1. BaAs2B2O7 [R32]: r²SCAN+D3(BJ)-ATM (remark: doubtful: it includes the strain energy of another functional's geometry) formation energy -2.31 eV per atom
2. B<sub>2</sub>PSb [R3m], +1.5% biaxial strain in the (0001) plane: DFT-PBEsol (remark: without LO-TO splitting) highest zone-center phonon 755 cm⁻¹